Calculated properties

formula & system & method & total nitrogen spin population [electrons] & total rhenium spin population [electrons] & total silicon spin population [electrons] \\
\hline
beta-trisilicon tetranitride & Re atom occupying a Si lattice site, spin-1/2 center with charge 0, near-Cs symmetry & r2SCAN on HSE06 geometries & 0.27 & 0.69 & 0.04 \\